DFT results

r2SCAN+U run on Ruddlesden-Popper Fe2Sr3O6, (103) surface plane, top layer 2 O, then Fe and Sr, from the bulk band edges finished: electron affinity = 2.5 eV
HSE06 run on tetragonal CoMg2H5, (201) surface plane, top layer 2 H (out of CoH4), then a half-occupied layer of Mg2H2, CoH2 (out of CoH4) and 2 Mg, from the bulk band edges finished: electron affinity = 2.6 eV
HSE06 run on AuNaS4O14 (P2_1/c), (010) surface plane, top layer O, then O, S and 2 O, from the bulk band edges finished: electron affinity = 6.7 eV
HSE06 run on K2CdCr2O8·2H2O (P-1), (110) surface plane, top layer O, then O and H, from the bulk band edges finished: electron affinity = 3.9 eV